Task: estimate the MACE-MPA-0 (machine-learned potential) result for TiMn₂Mg in P4/mmm, tetragonal.
Answer: elastic modulus C44 67.70 GPa, νH 0.284, aggregate compressional wave velocity VP 5.345 km/s, transverse wave speed cT in a polycrystalline solid 2.935 km/s and Debye temperature from elastic wave velocities 395.3 K

Task: estimate the TPSS result for ZnPtO₃ in Cmmm, orthorhombic.
Answer: computed smallest direct gap 0.650 eV

Task: estimate the r2SCAN result for ordered Hg₀.₇₅Zn₀.₂₅S₀.₂₅Te₀.₂₅Se₀.₅ in Amm2, orthorhombic.
Answer: formation energy from the elements -0.34 eV per atom

Q: What does r2SCAN give for CoAgInBi in Pmn21 (-2.25% uniaxial strain along [100])?
A: The DOS within ~0.2 eV of EF is 0.576 states/eV per atom, the E_strain is 1.903 meV/atom and the applied uniaxial stress (σ > 0 for tension) is -1.198 GPa.

Q: What does HSE06 give for W₂MoNi in Fm-3m, cubic (lattice fixed to that of Ti₂MoNi)?
A: The largest on-site spin moment is 0.000 μ_B.

Task: estimate the r2SCAN result for calcium titanate-type magnesium aluminate ((001)-plane biaxial strain: +2.4%).
Answer: computed band gap 5.69 eV

Task: estimate the LDA result for MnCu₄Al₅ in P4/mmm, tetragonal (lattice fixed to that of MnCu₄Zn₅).
Answer: net magnetization 0.20 μ_B/atom

Task: estimate the MS-PBEl result for NbB2 in P63/mmc (on the lattice of WB2).
Answer: computed band gap 0.00 eV
Experimentally, unstrained NbB2 (phase not stated) has a band gap of 0 eV (metallic, no gap).

Task: estimate the LDA result for manganese tribromide in R-3, rhombohedral (in the ferromagnetic phase).
Answer: net magnetization 1.00 μ_B/atom

Q: What does PET-OMat-S (machine-learned potential) give for Mg4In3Sn in P4/mmm?
A: The formation energy from the elements is -0.10 eV per atom.

Q: What does PBEsol give for Nb4MoSi3C8 in P3m1 (-0.8% biaxial strain in the (0001) plane)?
A: The DOS within ~0.4 eV of EF is 0.460 states/eV per atom, the E_strain is 1.893 meV/atom and the average in-plane stress (tensile positive) is -2.937 GPa.

Q: What does PBEsol give for DyCu2Si2 in I4/mmm (-1% uniaxial strain along [001])?
A: The mean lateral strain ε_lat is 0.331 %.

Task: estimate the MGGAC result for ordered Sn₀.₅Ge₀.₅O in Pc, monoclinic ((010)-plane biaxial strain: +1%).
Answer: median photon energy of the optical transitions 5.222 eV

Q: What does HSEsol give for TaMoC2 in P-6m2 (remark: without LO-TO splitting)?
A: The highest optical phonon frequency at Γ is 759 cm⁻¹.

Task: estimate the PBEsol+DMFT result for W₂MoVTe₈ in P3m1, trigonal ((0001)-plane biaxial strain: -0.75%).
Answer: largest long-lived d-shell local moment in the paramagnetic state 0.768 μ_B, max. instantaneous d moment 2.010 μ_B and quasi-particle mass in units of the bare band mass 1.724

Q: What does r2SCAN give for TiNb₆Au in Amm2, orthorhombic?
A: The atomic volume is 17.7 Å³ per atom.